Computed values

According to DD-r²SCAN, silver at the silicon position in beta-Si3N4 (energetically preferred configuration in each charge state) (remark: the supercell may bias an open shell's anisotropy; not checked against measurements) has a ∂E^f/∂ε_biax, (001) plane, tensile ε > 0, q = -1, EF = VBM of -225 meV/%, a strain derivative of the defect formation energy for uniaxial stress along [100] (tensile strain positive), charge state -1, EF at the VBM, minimum over defect orientations of -101 meV/% and a maximum strain derivative of the defect formation energy over orientations, uniaxial tension along [100], charge state -1, Fermi level at the VBM of -10 meV/%.

According to DD-r²SCAN, copper at the silicon position in alpha-quartz SiO2 (energetically preferred configuration in each charge state) (remark: the supercell may bias an open shell's anisotropy; not checked against measurements) has a ∂E^f/∂ε_biax, (001) plane, tensile ε > 0, q = -2, EF = VBM of -69 meV/%, a strain derivative of the defect formation energy for uniaxial stress along [100] (tensile strain positive), charge state -2, EF at the VBM, minimum over defect orientations of -44 meV/% and a maximum strain derivative of the defect formation energy over orientations, uniaxial tension along [100], charge state -2, Fermi level at the VBM of -6 meV/%.

At the HSE06 level, lithium at the zinc position in monoclinic InGaZnO4 (space group P2/m) (ordered cations, ground-state configuration in each charge state) (remark: the supercell may bias an open shell's anisotropy; not checked against measurements) shows a ∂E^f/∂ε_biax, (001) plane, tensile ε > 0, q = +1, EF = VBM of 45 meV/% and a strain derivative of the defect formation energy under uniaxial tension along [100], charge state +1, Fermi level at the VBM of 1 meV/%.

According to r2SCAN, fluorine at the oxygen position neighboring a silicon monovacancy in sinoite (Si2N2O) (energetically preferred configuration in each charge state) (remark: the supercell may bias an open shell's anisotropy; not checked against measurements) has a ∂E^f/∂ε_biax, (001) plane, tensile ε > 0, q = -2, EF = VBM of -190 meV/% and a strain derivative of the defect formation energy under uniaxial tension along [100], charge state -2, Fermi level at the VBM of -87 meV/%.